Calculated properties

Q: What does LDA on r2SCAN+rVV10 geometries give for an unsupported (101) nanosheet comprising 8 cationic layers of orthorhombic Pca21-HfO2 (bulk P along [001], 2 surface oxygen per face per 36 Å² cell replaced, each by 2 fluorine atoms) (remark: not checked against measurements; includes the effect of the field from its faces' net charge; the bare film is only metastable; it may have no barrier to the lower form; only metastable)?
A: The reaction energy relative to the bare film per O replaced by 2 F, consuming HF and releasing H2O (negative if favorable) is -2.663 eV.

Q: What does r2SCAN give for F trapped at a vacancy of N in TiTaN2 (I41/amd) (F next to 3 Ta and 3 Ti and 12 N, including the vacancy's formation, F taken from HF with release of H2, removed N referred to the pure element) (remark: not checked against measurements; the real crystal is probably full of vacancies, unlike this ideal one)?
A: The heat of solution without zero-point correction is 2.44 eV and the E_sol (with ZPE) is 2.37 eV.